| crystal | symmetry | method | remark | Bi5SbTe9–Bi5SbS9 mixing energy (Cm endmembers as reference) [meV/atom] |
|---|---|---|---|---|
| Bi5SbTe2S7 | Cm | LDA | doubtful: it includes the strain energy of another functional's geometry | -10.93 |